First-principles data

r²SCANh run on CuCaTeF in P4/nmm, under biaxial strain of +0.75% in the (001) plane finished: computed smallest direct gap = 2.844 eV, energy relative to the unstrained cell = 0.656 meV/atom, mean in-plane stress, positive in tension = 0.734 GPa